Calculated properties

The (001) surface of ZrGeO4 (zirconium germanate) (space group I4_1/a) (7.9 Å slab) was studied in DFT-r2SCAN, where its ⟨dNN⟩ equals 1.833 angstrom, its slab thickness between the outermost nuclei equals 7.070 angstrom and its minimum atomic pair distance r_min equals 1.777 angstrom. Within DFT-PBE, the (010) surface of AlMo2WN4 (space group Cm) (6.2 Å slab) is found to have a ⟨dNN⟩ of 1.900 angstrom, a slab thickness between the outermost nuclei of 4.654 angstrom and a minimum atomic pair distance r_min of 1.791 angstrom. The (100) surface of WTaN2 (space group Imm2) (8.7 Å slab) was studied in DFT-r2SCAN, where its ⟨dNN⟩ equals 2.132 angstrom, its slab thickness between the outermost nuclei equals 7.135 angstrom and its minimum atomic pair distance r_min equals 2.062 angstrom. Within DFT-PBE, the (11-20) surface of AgCo (space group R-3m) (9.5 Å slab) is found to have a ⟨dNN⟩ of 2.526 angstrom, a slab thickness between the outermost nuclei of 8.503 angstrom and a minimum atomic pair distance r_min of 2.285 angstrom. The (110) surface of Si2CGe (space group I-42d) (7.0 Å slab) was studied in DFT-r2SCAN, where its ⟨dNN⟩ equals 1.978 angstrom, its slab thickness between the outermost nuclei equals 6.118 angstrom and its minimum atomic pair distance r_min equals 1.793 angstrom. Within DFT-r2SCAN, the (001) surface of CrMoSi2 (space group P2_1) (14.1 Å slab) is found to have a ⟨dNN⟩ of 2.380 angstrom, a slab thickness between the outermost nuclei of 12.41 angstrom and a minimum atomic pair distance r_min of 2.317 angstrom. Within DFT-PBEsol, the (001) surface of ZnSb2O6 (zinc antimonate) (space group P4_2/mnm) (18.7 Å slab) is found to have a ⟨dNN⟩ of 1.977 angstrom, a slab thickness between the outermost nuclei of 17.77 angstrom and a minimum atomic pair distance r_min of 1.882 angstrom. Within DFT-r2SCAN, the (11-20) surface of YKS2 (space group R-3m) (6.1 Å slab) is found to have a ⟨dNN⟩ of 2.776 angstrom, a slab thickness between the outermost nuclei of 4.500 angstrom and a minimum atomic pair distance r_min of 2.591 angstrom.